Calculated properties

crystal & space group & method & calculated direct band gap [eV] \\
\hline
MoSI & P21/m, monoclinic & HSE06 & 1.50 \\